Calculated properties

Crystal & Symmetry & Method & Theoretical minimum direct band gap [eV] \\
\hline
ordered MgS0.8Te0.2 & I-4 & TASK & 4.823 \\
yttrium disilicate (Y2Si2O7) & Fd-3m & HSE06 & 6.864 \\